Compound  Symmetry  Case  Method  Remark  Result
a-SiO$_2$-coated a-InGaZnO$_4$ (model structure 2)  -  Ga atom (bonded to 3 O at 1.80 to 1.83 Å and 1 F at 1.86 Å; bonded to the added F; 3.6 Å into the amorphous InGaZnO4 from the interface) at an O vacancy with added 2 F (charge 0; 2.9 Å into the amorphous InGaZnO4 from the interface) in a stack  DFT-HSE06  one small model of the interface; includes a wider rearrangement of the stack  intrinsic-atomic-orbital (IAO) charge of Ga (ground state) 1.12 e
a free-standing (111) film of 5 cation layers cut from polar orthorhombic (Pca21) HfO2  -  polar axis c, 1×2 cell, with 3 × (OH⁻ added on the positive face and H⁺ added on the negative face) per 90 Å² cell  r²SCAN+rVV10  not checked against measurements; sensitive to the arrangement of H; the k-mesh can miss a band edge  electron affinity (from the bulk band edge, polarization's positive face) 1.66 eV; electron affinity (from the bulk band edge, polarization's negative face) 0.82 eV
adsorbate-free Si(100) with buckled Si-Si dimers in a p(2×2) arrangement  -  Al atom (in CH3Al; bonded to C, and to 3 Si of the surface) of reacted AlHMe2 (split into CH4Al (on Si) and CH3 (on Si)), coverage 0.85 per nm²  r²SCAN ΔSCF on r²SCAN+rVV10 geometries  its lab check passed, but had no case like this; its calibration, in a metal, may not carry over; other products may be lower  core-level Al 2p3/2 binding energy (from the vacuum level of the adsorbate-free surface, calibrated to one measured line) 78.52 eV
low-density amorphous InGaZnO$_4$ (4.75 g/cm³)  -  In atom (neighbours O at 2.11, 2.13, 2.16 and 2.31 Å; nearest metal Zn at 2.77 Å; 2.84 Å from the defect) with the most spin in its sphere at an O vacancy (charge +1; the missing O was bonded to 2 In, 1 Ga and 1 Zn; nearest metals Ga at 1.9 Å, Zn at 2.4 Å, In at 2.7 Å, In at 2.8 Å and Zn at 3.4 Å)  LAK on r²SCAN geometries  not checked against measurements; a learned potential made the glass; the isotropic part lacks core polarization; this form is never the stable one in HSE06  isotropic ¹¹⁵In hyperfine coupling 2634 MHz; principal ¹¹⁵In hyperfine value (smallest in size) 2550 MHz; principal ¹¹⁵In hyperfine value (middle in size) 2558 MHz; principal ¹¹⁵In hyperfine value (largest in size) 2795 MHz
amorphous indium-gallium oxide (2:1 In:Ga)  -  O atom (bonded to 2 In and 1 Ga; 3.72 Å from the defect) at an O vacancy holding two H (charge +2; as one H on metal and a hydroxyl; the missing O was bonded to 3 In and 1 Ga; nearest metals In at 2.1 Å, Ga at 2.1 Å, In at 2.4 Å, In at 2.6 Å and In at 3.3 Å)  DFT-r2SCAN  not checked against measurements; a learned potential made the glass; without the cell's charged background, about 0.2 eV higher per unit of positive charge; with the core hole its sign may differ  initial-state O 1s binding-energy shift (relative to its element's mean in the defect-free film) -0.41 eV; initial-state O 1s binding-energy shift (relative to the same atom without the defect) 0.18 eV
step in which adsorbed Rh(CH$_3$)(PF$_3$)$_2$ and adsorbed H react to give adsorbed Rh(PF$_3$)$_2$ and adsorbed CH$_4$ on Rh(211)  -  -  RPBE//rev-vdW-DF2  the barrier may be far too high, as the path may not begin at the reactant's lowest pose  activation barrier from the separately adsorbed reactants 0.90 eV
removal of OAc from gaseous Ni(OAc)$_2$ to leave Ni(OAc)  -  -  B2GP-PLYP-D3(BJ)//ωB97X-D3(BJ)  not checked against measurements; a ground state's spin is unsure  bond dissociation energy at 0 K 3.75 eV
aqueous HF$_2$⁻ etch step that breaks the In-N bond of [In(OH)$_3$-NH$_2$]⁻ (model cluster for InN in caustic solution)  -  3 further explicit waters, etchant at 1 mol/L, a path on which the metal first binds the new group  ωB97M-V/C-PCM//B3LYP-D4  this method missed its lab check; continuum solvation is poor at so high a charge; the metal has fewer neighbors than in many solids, so may react far more easily than its film; the metal may hold too few waters; ωB97M-V's barriers on metals are below measured ones  Gibbs energy barrier at 25 °C (largest rise from the reactants or any minimum reached first) 26.4 kJ/mol; log10 of the Eyring rate per bond in s⁻¹ (25 °C, 1 mol/L of etchant) 8.2
gaseous ZrCl4(SMe2)  -  name: tetrachloro(dimethyl sulfide)zirconium  ωB97X-D3(BJ)  -  Hirshfeld charge on the Zr atom 0.53 e; Hirshfeld charge on each Cl atom -0.20 e; Hirshfeld charge on the dimethyl sulfide ligand 0.24 e
amorphous indium gallium zinc oxide with an atomic ratio of In:Ga:Zn = 1:3:6  -  Ga atom (bonded to 4 O; 2.80 Å from the defect) at interstitial H (charge -1; as a hydroxyl; nearest metals Zn at 2.4 Å, Zn at 2.4 Å, Zn at 2.6 Å, Ga at 2.7 Å and Ga at 2.8 Å)  DFT-r2SCAN  not checked against measurements; a learned potential made the glass; metals trap two of the electrons, and in HSE06 such forms are almost never as stable as charge +1; includes a lasting rearrangement of the glass; without the cell's charged background, about 0.2 eV higher per unit of positive charge; with the core hole its sign may differ  initial-state Ga 1s binding-energy shift (relative to its element's mean in the defect-free film) -0.08 eV; initial-state Ga 1s binding-energy shift (relative to the same atom without the defect) -0.13 eV
the reaction CH2NH* → CH2N* + H* on Si-terminated Mo5Si3(110)  -  -  harmonic transition-state theory on optB88-vdW//rev-vdW-DF2  the same calculation in rev-vdW-DF2 missed its lab check on barriers  log10 of the forward rate constant in s⁻¹ (200 °C) -1.4; log10 of the forward rate constant in s⁻¹ (300 °C) 1.2; log10 of the forward rate constant in s⁻¹ (400 °C) 3.1; log10 of the backward rate constant in s⁻¹ (300 °C, per site at unit coverages) -0.8; log10 of the reaction probability per collision from the gas (300 °C) 0.0
AlH$_2$I_ads on molybdenum (110)  -  -  detailed balance with unit sticking on RPBE//rev-vdW-DF2  the same calculation in rev-vdW-DF2 missed its lab check on binding energies; a bond is so stretched that an adsorbate may be little more than its pieces  log10 of the desorption rate constant in s⁻¹ (200 °C) -12.6; log10 of the desorption rate constant in s⁻¹ (300 °C) -7.6; log10 of the desorption rate constant in s⁻¹ (400 °C) -4.0
uncovered Cu(100) surface  -  etch step HBr(g) → Br (on 4 Cu) + H (on 2 Cu) (HBr breaking its H-Br bond), 1.01 nm² cell  rev-vdW-DF2//r²SCAN+rVV10  not checked against measurements  reaction energy (from the separated reactants to the product) -1.69 eV
wurtzite cadmium selenide  P6$_3$mc  point defect F$_{Se}$, with the pure elements as reservoirs  r²SCAN+rVV10 with HSE06 band edges  not checked against measurements  formation energy with Fermi level in mid gap -1.66 eV; most stable charge with Fermi level in mid gap 1 e
amorphous Si3N4 with 4.3 NH2 and 4.3 NH per nm²  -  reaction N-H* + HfCl4 → N-HfCl3* + HCl, 1.16 nm² cell, gas at 10 Pa  transition-state theory on HSE06-D3(BJ)//r²SCAN+rVV10  not checked against measurements; its edge-sharing tetrahedra may be unusually reactive; one patch of a glass that a learned potential made; the slab has a lower form  Arrhenius activation energy of desorption of the gaseous product (250 °C) 0.44 eV; log10 of the rate constant of desorption of the gaseous product in s⁻¹ (250 °C) 11.6
reaction PtCl$_2$(g) + e⁻ → PtCl⁺(g) + Cl(g) + 2e⁻  -  -  r²SCAN-D4//ωB97X-D3(BJ)  not checked against measurements  thermochemical threshold energy at 0 K 13.49 eV
F + Xe system (two neutral atoms in free space)  -  lowest electronic state found, relative to the separate atoms  scalar-relativistic ωB97M-V  not checked against measurements  interaction energy (0.5 Å apart) 951.7 eV; interaction energy (0.6 Å apart) 547.0 eV; interaction energy (0.7 Å apart) 336.4 eV; interaction energy (0.8 Å apart) 212.4 eV; interaction energy (0.9 Å apart) 131.6 eV; interaction energy (1 Å apart) 80.30 eV
an isolated pair of neutral Ba and Hf atoms  -  lowest electronic state found  scalar-relativistic r²SCAN  -  energy of the next electron configuration found above the lowest (1.2 Å apart) 0.29 eV; energy of the next electron configuration found above the lowest (1.3 Å apart) 0.35 eV; energy of the next electron configuration found above the lowest (1.4 Å apart) 0.47 eV; energy of the next electron configuration found above the lowest (1.5 Å apart) 0.80 eV; energy of the next electron configuration found above the lowest (1.6 Å apart) 0.77 eV; energy of the next electron configuration found above the lowest (1.8 Å apart) 0.37 eV
amorphous indium gallium zinc oxide with an atomic ratio of In:Ga:Zn = 1:3:2  -  Ga atom (bonded to 4 O; 3.48 Å from the defect) at interstitial H (charge +1; as a hydroxyl; nearest metals Ga at 2.3 Å, Zn at 2.4 Å, Zn at 2.7 Å, Zn at 2.7 Å and Ga at 3.2 Å)  LAK on r²SCAN geometries  such values missed their lab check; a learned potential made the glass; the sign means little, as η is near 1  quadrupole coupling C_Q of ⁷¹Ga -20.5 MHz
amorphous Al$_2$O$_3$ with 7.2×10¹⁴ OH/cm²  -  reaction O-[C3H9Si]* + MoO2Br2 → O-MoO2Br* + [C3H9Si]Br at a full inhibitor layer of (dimethylamino)trimethylsilane (bound by SiMe3(NMe2) + H* → SiC3H9* + C2H7N; 2.7 per nm²), less one molecule per cell,, 1.11 nm² cell  r²SCAN+rVV10  one patch of a glass that a learned potential made; the slab has a lower form  reacting Si-Br distance at the transition state 2.62 Å; reacting Mo-O distance at the transition state 1.90 Å; reacting Si-O distance at the transition state 2.12 Å; reacting Mo-Br distance at the transition state 2.77 Å
thiophene adsorbed on Si0.5Ge0.5(100)-(2×1), with one H on each dimer atom  -  coverage 0.82 per nm², intact  RPBE-D3//r²SCAN+rVV10  not checked against measurements; one random arrangement of the alloy  adsorption energy (negative if bound) -0.33 eV
short-circuited SrRuO$_3$/BaTiO$_3$/SrRuO$_3$ (001) capacitor with a tetragonal P4mm film and RuO$_2$-terminated electrodes  -  17 cation planes thick, ending in BaO, cubic perovskite SrRuO3 strained to fit the film, abrupt single-domain model, with Pb in place of all the outermost cations at its top interface, polarized away from the top interface  HSE06 band edges on the r²SCAN+rVV10 line-up  this method missed its lab check; a band edge is near the Fermi level in r2SCAN+rVV10, so carriers may spill into the film  electron barrier (interface that the polarization points away from) 1.32 eV; electron barrier (interface that the polarization points toward) 0.64 eV; hole barrier (interface that the polarization points away from) 2.00 eV; hole barrier (interface that the polarization points toward) 2.67 eV
La-substituted polar orthorhombic HfO$_2$ with La on 6.25% of cation sites and 1.56% of the O sites vacant to compensate it  -  stress-free, one quasi-random Hf30La2O63 cell, single domain, axis 1 the long one and 3 along the polarization as counted from fluorite  DFT-PBEsol  not checked against measurements  elastic constant C44 86 GPa; elastic constant C55 79 GPa; elastic constant C66 113 GPa
gas-phase dissociative electron attachment e⁻ + NiCp(allyl) → NiCp⁻ + allyl  -  -  r²SCAN-D4//ωB97X-D3(BJ)  not checked against measurements; a ground state's spin is unsure  thermochemical threshold energy at 0 K 2.60 eV